Calculated properties

amorphous Si66Na34 oxide / r2SCAN meta-GGA (remark: a learned potential made the glass) / static dielectric constant 5.41
a-Si-Li-O (cation ratio Si:Li = 80:20) / r2SCAN meta-GGA (remark: a learned potential made the glass) / static dielectric constant 4.82
amorphous Al-doped La2O3 (13 cation % Al) / r2SCAN meta-GGA (remark: a learned potential made the glass) / static dielectric constant 24.3
amorphous Sn57Ga27Zn16 oxide / r2SCAN meta-GGA (remark: a learned potential made the glass) / static dielectric constant 13.5
amorphous Ta50Ti20Te30 oxide / r2SCAN meta-GGA (remark: a learned potential made the glass) / static dielectric constant 22.0
a-AlSiON (22.4 at.% Al, 17.6 at.% Si, 42.6 at.% O and 17.4 at.% N) / r2SCAN meta-GGA (remark: a learned potential made the glass) / static dielectric constant 7.41
amorphous In51Zn38Hf11 oxide / r2SCAN meta-GGA (remark: a learned potential made the glass) / static dielectric constant 15.9
a-Al-Mg-O (cation ratio Al:Mg = 87:13) / r2SCAN meta-GGA (remark: a learned potential made the glass) / static dielectric constant 8.12
amorphous zinc tin gallium oxide (Zn0.57Sn0.25Ga0.18O1.34) / r2SCAN meta-GGA (remark: a learned potential made the glass) / static dielectric constant 16.3
amorphous aluminum magnesium titanium oxide (Al0.62Mg0.2Ti0.18O1.49) / r2SCAN meta-GGA (remark: a learned potential made the glass) / static dielectric constant 10.9
amorphous aluminum hafnium silicon oxide (Al0.47Hf0.29Si0.24O1.765) / r2SCAN meta-GGA (remark: a learned potential made the glass) / static dielectric constant 10.2
a-Se-Ge-Te-In (29 at.% Ge, 17 at.% Te and 14 at.% In, balance Se) / r2SCAN meta-GGA (remark: a learned potential made the glass) / static dielectric constant 19.6
a-Te-Ge-As-S (40 at.% Ge, 10 at.% As and 7 at.% S, balance Te) / r2SCAN meta-GGA (remark: a learned potential made the glass) / static dielectric constant 21.6
amorphous indium zinc tungsten oxide (In0.53Zn0.37W0.1O1.465) / r2SCAN meta-GGA (remark: a learned potential made the glass) / static dielectric constant 16.3
amorphous aluminum hafnium oxide (Al0.58Hf0.42O1.71) / r2SCAN meta-GGA (remark: a learned potential made the glass) / static dielectric constant 13.4
amorphous titanium niobium barium zirconium oxide (Ti0.34Nb0.29Ba0.21Zr0.16O1.935) / r2SCAN meta-GGA (remark: a learned potential made the glass) / static dielectric constant 21.6